Computed values

1. non-crystalline SiO2, one Ar atom: r2SCAN on r2SCAN+rVV10 geometries (remark: not checked against measurements; a learned potential made the glass) solution energy at the lowest site (from the free gas, negative if bound, median over 5 cells) -0.08 eV
2. non-crystalline Si3N4, one He atom: PBE0-D3(BJ) on r2SCAN+rVV10 geometries (remark: not checked against measurements; a learned potential made the glass) solution energy at the lowest site (from the free gas, negative if bound, median over 5 cells) 0.10 eV
3. phosphosilicate glass with one P to eight Si (modelled as Si32P4O74), one N2 molecule: PBE0-D3(BJ) on r2SCAN+rVV10 geometries (remark: not checked against measurements; the glass is a bond-switching model) solution energy at the lowest site (from the free gas, negative if bound, median over 5 cells) -0.26 eV
4. amorphous hydrogenated silicon nitride (SiN:H) with 20 atomic percent hydrogen (simulation cell Si44N62H26), one Ne atom: PBE0-D3(BJ) on r2SCAN+rVV10 geometries (remark: not checked against measurements; the glass is a bond-switching model) solution energy at the lowest site (from the free gas, negative if bound, median over 5 cells) 0.03 eV
5. organosilicate glass (SiCOH) with one methyl group to each Si (modelled as Si22C22O33H66), one HCl molecule: rev-vdW-DF2 on r2SCAN+rVV10 geometries (remark: not checked against measurements; the glass is a bond-switching model) solution energy at the lowest site (from the free gas, negative if bound, median over 5 cells) -0.39 eV
6. organosilicate glass (SiCOH) with one methyl group to three Si (modelled as Si30C10O55H30), one NO molecule: rev-vdW-DF2 on r2SCAN+rVV10 geometries (remark: not checked against measurements; the glass is a bond-switching model; the search can miss sites where the gas takes an electron or reacts; in some cells a lower site may be missing) solution energy at the lowest site (from the free gas, negative if bound, median over 5 cells) -0.26 eV
7. a-SiO2 with OH:Si = 1:6 (Si36O75H6 cell), one CO2 molecule: r2SCAN on r2SCAN+rVV10 geometries (remark: not checked against measurements; the glass is a bond-switching model) solution energy at the lowest site (from the free gas, negative if bound, median over 5 cells) -0.21 eV
8. amorphous SiBCN network in which 8% of the atoms are hydrogen (simulation cell Si28B24N54C8H10), one triplet O2 molecule: rev-vdW-DF2 on r2SCAN+rVV10 geometries (remark: not checked against measurements; the glass is a bond-switching model; the search can miss sites where the gas takes an electron or reacts; in some cells counted from a lower form of the glass, or another electronic state may be lower, or a lower site may be missing) solution energy at the lowest site (from the free gas, negative if bound, median over 5 cells) -0.34 eV